Simulation summary

Pd$_7$In$_3$ (space group C2/m), neutral Pd on the In site (next to 12 Pd), Pd-rich environment, 30 atoms per supercell | MS1 (remark: doubtful: it includes the strain energy of another functional's geometry) | ΔE$_f$ 0.23 eV
La$_2$Pt$_3$PdSn$_2$ (space group P3m1), neutral Pd monovacancy, 32-atom supercell, elemental reference states | rev-vdW-DF2 (remark: doubtful: it includes the strain energy of another functional's geometry) | ΔE$_f$ 1.01 eV
AgF$_3$ (space group Im$\bar{3}$), neutral Cu interstitial, F-rich environment, 32 atoms per supercell | SevenNet-l3i5 (machine-learned potential) | ΔE$_f$ -2.91 eV
Sc$_8$Ta (space group I4/mmm), neutral H interstitial, Ta-rich environment, 27 atoms per supercell | SCAN+rVV10 (remark: doubtful: it includes the strain energy of another functional's geometry) | ΔE$_f$ -0.86 eV
VMo$_2$TaS$_8$ (space group Imm2), neutral S monovacancy (site 3 of 4), 24-atom supercell, elemental reference states | r²SCAN+D3(BJ) | ΔE$_f$ 3.55 eV
Hg$_2$Zn$_4$S$_3$Se$_3$ (space group P1), neutral S self-interstitial, 24-atom supercell, elemental reference states | DFT-LDA (remark: doubtful: it includes the strain energy of another functional's geometry) | ΔE$_f$ 1.02 eV
Ba2TiNbO6 (space group P4/mmm), neutral Ti interstitial, 30-atom cell, from the pure elements | AM05 (remark: doubtful: it includes the strain energy of another functional's geometry) | ΔE$_f$ 4.39 eV
MgZn$_2$SeTe$_2$ (space group P3m1), neutral Zn on the Te site (next to 3 Mg and 1 Zn), 24-atom supercell, elemental reference states | optPBE-vdW (remark: doubtful: it includes the strain energy of another functional's geometry) | ΔE$_f$ 3.30 eV